DFT results

At the r²SCAN level, YIn (P4/mmm, No. 123) (treated as non-magnetic) shows a shear modulus of 31 GPa and a Young's modulus of 79 GPa.